Simulation summary

rhombohedral Mn2HgMgTe4 [R3m] by HSE06 (remark: not the ground state) -> calculated bandgap 1.23 eV
trigonal zinc diarsenide [P-3m1] by HSEsol -> calculated bandgap 0.00 eV [experimental value: ZnAs2 (P21/c): band gap 0.9 eV (298 K)]
rhombohedral AuPd [R-3m], +3% biaxial strain in the (11-20) plane by r2SCAN -> calculated bandgap 0.00 eV
wurtzite beryllium selenide by TPSSh -> calculated bandgap 3.96 eV [experimental value: BeSe (F-43m): band gap 4.2 eV]
hexagonal Cd3N [P-6m2] by LDA -> calculated bandgap 0.00 eV
cubic CdCu4Ti [F-43m], on the lattice of ZrCu4Cd by r²SCAN-L -> calculated bandgap 0.00 eV
monoclinic GaSc3O [C2/c] by HISS -> calculated bandgap 0.00 eV
MgCd3SeSTe2 [Cm] by HSE06 -> calculated bandgap 1.72 eV